DFT results

Sc₅SbSe₄(101̄7) surface (No. 166); r2SCAN meta-GGA; surface formation energy: 0.6 J/m²
Ag₄Mg₆La(0001) surface (No. 187); r2SCAN meta-GGA; surface formation energy: 0.9 J/m²